DFT results

| compound | symmetry | theory | result |
|---|---|---|---|
| orthorhombic Cs2BaHgSb2 | Pmc2_1 | r2SCAN+rVV10 | EFG V_zz (Ba) 11.0 ×10²¹ V/m²; EFG asymmetry parameter η at the Ba site 0.07; magnitude of the Ba quadrupole coupling constant 62.5 MHz; highest ν_NQR(Ba) 31.3 MHz |
| monoclinic ordered Sc3PTe1.5Se0.5 | C2/m | r2SCAN | EFG V_zz (P) -0.40 ×10²¹ V/m²; EFG asymmetry parameter η at the P site 0.19; EFG V_zz (Se) -2.39 ×10²¹ V/m²; EFG asymmetry parameter η at the Se site 0.83 |